Simulation summary

Q: What does rev-vdW-DF2 give for cyclo[CH(SiCl3)CHCHCHCH](ads) on Si-terminated MoSi2(10-11) (hexagonal phase)?
A: The minimum adsorbate–surface C–Si distance is 1.94 angstrom, the max. Cl-Si bond length (adsorbate) is 2.06 angstrom, the adsorbate Si–C bond length is 1.87 angstrom and the longest carbon-carbon bond length in the adsorbate is 1.56 angstrom.